alpha-quartz SiO₂, Ge incorporated on the Si sublattice neighboring an O interstitial (Ge_Si–Oᵢ), charge +1, spin 1/2, about C1 symmetry, nucleus: Si with 4 O at 1.60 to 1.63 Å, 4.71 Å from the atom with the most spin / DD-PBE0 on HSE06 geometries (remark: the isotropic part lacks core polarization) / Fermi-contact hyperfine coupling a for silicon-29 -0.18 MHz / ²⁹Si dipolar hyperfine coupling T (A∥ = a_iso + 2T) -0.26 MHz
reaction SnO(OH)(g) + e⁻ → SnO⁻(g) + OH(g) / PBE0-D3(BJ)//ωB97X-D3(BJ) (remark: not checked against measurements) / 0 K thermochemical threshold energy 1.27 eV